Within DFT (r2SCAN), H interstitial in an amorphous In-Si mixed oxide (In:Si = 5:1 by moles of metal) (remark: a learned potential made the glass; not checked against measurements; the RPA puts such levels lower in energy; some of its traps are shallow in r2SCAN, and may ionise in a larger cell) is found to have a sample-to-sample standard deviation of the ε(+1/-1) charge transition level, each charge state at its most stable site of 0.09 eV. Within DD-PBE0, interstitial H in amorphous SnO2 (remark: a learned potential made the glass; not checked against measurements) is found to have a standard deviation across samples of the (+1/-1) charge transition level, using the most stable site for each charge state (hydride only for charge -1) of 0.07 eV.